- C8H34Co4N4O18P6 in #2: r2SCAN+rVV10 mean net atomic charge of N from Bader analysis -1.15 e, mean net atomic charge of H from Bader analysis 0.06 e, mean net atomic charge of Co from Bader analysis 1.39 e, mean net atomic charge of C from Bader analysis 0.28 e, mean net atomic charge of P from Bader analysis 3.66 e, mean net atomic charge of O from Bader analysis -1.52 e
- Hf2ZnGa in #123: DFT (r2SCAN) mean net atomic charge of Hf from Bader analysis 0.97 e, mean net atomic charge of Zn from Bader analysis -0.82 e, mean net atomic charge of Ga from Bader analysis -1.12 e
- NaAgSnBr6 in #149: r2SCAN+rVV10 mean net atomic charge of Na from Bader analysis 0.88 e, mean net atomic charge of Ag from Bader analysis 0.54 e, mean net atomic charge of Sn from Bader analysis 1.81 e, mean net atomic charge of Br from Bader analysis -0.54 e
- Ni6CuZn5 in #71: DFT (r2SCAN) mean net atomic charge of Ni from Bader analysis -0.20 e, mean net atomic charge of Cu from Bader analysis -0.02 e, mean net atomic charge of Zn from Bader analysis 0.24 e